Calculated properties

SnWMoS6 in Cm, [010] axis strained uniaxially by -1%
functional: r²SCAN+D3(BJ)
lattice constant a: 15.82 Å
lattice constant b: 3.259 Å
lattice constant c: 7.215 Å
density: 5.583 g/cm³
mean distance to the nearest neighbour: 2.431 Å
shortest distance from S to its first shell of neighbours: 2.357 Å